vacancy-compensated K-doped Pca2₁ Hf0.5Zr0.5O2, K on 6.25% of cation sites and vacancies on 4.69% of O sites, stress-free, one quasi-random Hf15Zr15K2O61 cell, uniform polarization reversal through the tetragonal structure / HSE06 on r²SCAN+rVV10 geometries (remark: not checked against measurements; a more distorted form of the stress-free polar phase is lower; the tetragonal structure is distorted; the reversed state isn't stable) / energy barrier to attain the tetragonal phase: 23.6 meV per formula unit
vacancy-compensated Eu-doped Pca2₁ ZrO2, Eu on 12.5% of cation sites and vacancies on 3.12% of O sites, stress-free, one quasi-random Zr28Eu4O62 cell, uniform polarization reversal through the tetragonal structure / HSE06 on r²SCAN+rVV10 geometries (remark: not checked against measurements; a more distorted form of the stress-free polar phase is lower; the tetragonal structure is distorted; the reversed state isn't stable) / energy barrier to attain the tetragonal phase: 8.0 meV per formula unit
polar orthorhombic (Pca21) ZrO2 with Gd on 12.5% of the cation sites and compensating vacancies on 3.12% of the O sites, (001) film at 0% biaxial strain, one quasi-random Zr28Gd4O62 cell, uniform polarization reversal through the tetragonal structure / HSE06 on r²SCAN+rVV10 geometries (remark: not checked against measurements; a more distorted form of the stress-free polar phase is lower; the tetragonal structure is distorted; the reversed state isn't stable) / energy barrier to attain the tetragonal phase: 10.4 meV per formula unit
Pca2₁ ZrO2 with 6.25% Al on cation sites and 3.12% Cl on anion sites, stress-free, one quasi-random Zr30Al2O62Cl2 cell, uniform polarization reversal through the tetragonal structure / r²SCAN+rVV10 (remark: not checked against measurements; the reversed state isn't stable) / energy barrier to attain the tetragonal phase: 25.6 meV per formula unit